Simulation summary

BLYP run on hcp gold (remark: without LO-TO splitting) finished: top optical phonon = 105 cm⁻¹
GGA-PBEsol run on Cs2KNaOI2 in Immm, -1.2% biaxial strain in the (001) plane (remark: without LO-TO splitting) finished: top optical phonon = 263 cm⁻¹